Calculated properties

crystal  case  method  remark  net Si growth per cycle (100 °C) [atoms/nm²]  net Ti growth per cycle (100 °C) [atoms/nm²]  net Si growth per cycle (200 °C) [atoms/nm²]  net Ti growth per cycle (200 °C) [atoms/nm²]  net Si growth per cycle (300 °C) [atoms/nm²]  net Ti growth per cycle (300 °C) [atoms/nm²]
thermal ALD of Ti5Si3 on Si/Ti-terminated Ti5Si3(0001) using Ti(CH3)Cl3, SiCl4 and H2 in sequence  doses: 10 Pa for 2 s then 100 Pa for 10 s then 100 Pa for 10 s, with 5 s purges  a mean-field microkinetic model on rev-vdW-DF2 (worse than guessing on published processes)  this model missed its lab check; growth from the precursor alone may be false; the model has no sink for the precursor's carbon, so any that stays limits growth; some by-products' volatility is assumed; saturation is unsure, as dense layers rebuild the surface; no growth of Ti5Si3, with solid TiC favoured; that may be false, as this functional puts deposition too far uphill  0.00  0.00  -0.011  -0.017  -0.090  -0.15